DFT results

lead diselenide (1 1 2) in I4/mcm (Se-terminated, with Pb₂Se₂ beneath) was studied in r²SCAN+rVV10, where its tensile surface stress averaged over directions equals 0.0 N/m.

Within r²SCAN+rVV10, Ba3 In1 O1 (1 1 0) in Pm-3m (terminated by a half-occupied layer of Ba, with BaInO beneath) is found to have a tensile surface stress averaged over directions of 0.7 N/m.

hollandite KCr₄O₈ (1 0 0) (terminated by a half-occupied layer of K, with O beneath) was studied in DFT (r2SCAN), where its tensile surface stress averaged over directions equals 0.7 N/m.

Within DFT (r2SCAN), the (010) surface of Sc2Nb3Ge4 in Pnma (ending in Ge over Sc) is found to have a tensile surface stress averaged over directions of 1.8 N/m.

The (110) surface of LaPdAs2 in Cmcm (ending in La over As) was studied in DFT (r2SCAN), where its tensile surface stress averaged over directions equals 1.9 N/m.

Within DFT (r2SCAN), the (103) surface of LaCu2Si2 in I4/mmm (ending in Cu over Si) is found to have a tensile surface stress averaged over directions of 0.3 N/m.

Within DFT (r2SCAN), the (001) surface of SrMgGa3 in I-4m2 (ending in half a plane of Sr over Ga) is found to have a tensile surface stress averaged over directions of 1.2 N/m.

Au1 Ba1 Sb1 (10-10) in P6₃/mmc (terminated by a half-occupied layer of Ba, with AuSb beneath) was studied in r²SCAN+rVV10, where its tensile surface stress averaged over directions equals -0.5 N/m.